Simulation summary

crystal; space group; system; theory; remark; result; lab value
gallium phosphide; R3̄m; +0.75% biaxial strain in the (0001) plane; PBE; -; calculated smallest direct gap 1.008 eV; unstrained GaP (phase not stated): smallest direct gap = 2.77 eV (4 K)
cobalt nickel silicide CoNi₃Si₈; P4/mmm; +1% biaxial strain in the (001) plane; PBE; -; strain normal to the (001) plane -1.196 %; -
chromium nitride; I4/mmm; +1.5% shear strain between [110] and [001]; r²SCAN; doubtful; density of states within about 0.4 eV of the Fermi level 0.102 states/eV per atom; -
Pt₃PdGeSi₃; Pm; at 5 GPa; vdW-DF; -; calculated band gap 0.0 eV; -
intermetallic Ag₂CuSn; Pmm2; +1% biaxial strain in the (010) plane; PBE; -; "longest distance from Ag to its first shell of neighbours 3.047 Å; strain normal to the (010) plane -1.071 %"; -
Nb4AlC3; P63/mmc; at 4 GPa; PBE; -; volume 13 Å³/atom; -
magnesium aluminum tin oxide MgAl₂SnO₆; R32; -; r²SCAN; -; calculated band gap 2.1 eV; -
cadmium tin arsenide; P4̄m2; -; PBE; -; energy relative to the I-42d structure 23.30 meV/atom; -
HfGeO4; I41md; on the lattice of HfSnO4; MACE-MPA-0 (machine-learned potential); -; lowest optical phonon at the zone centre (negative if imaginary) -158.2 cm⁻¹; -
rock-salt ZrN; Fm-3m; +1.5% biaxial strain in the (001) plane; vdW-DF2; -; lowest optical phonon at the zone centre (negative if imaginary) 399.5 cm⁻¹; -
tantalum vanadium oxide TaVO₅; Pmn2₁; +3% biaxial strain in the (100) plane; PW91; -; calculated band gap 1.8 eV; -
LiIn; Fd-3m; -; PBEsol; doubtful: it includes the strain energy of another functional's geometry; formation energy -0.3 eV/atom; -